Simulation summary

| formula | system | theory | shortest Ce–O(carboxyl) bond length [Å] | length of the longest cerium–carboxyl oxygen bond [Å] | bond length R(Ce–OH) [Å] | shortest Ce–O(aqua) bond length [Å] | Ce–H2O bond length (max) [Å] |
|---|---|---|---|---|---|---|---|
| aqueous species Ce(C2H5NO2)(OH)(H2O)5³⁺ | distorted dodecahedral, singlet, ligand bound by 2 carboxyl O, protonated at amine N; ligand, in any protonation state: glycinate | B3LYP-D4/C-PCM with no outer waters | 2.477 | 2.503 | 2.049 | 2.469 | 2.501 |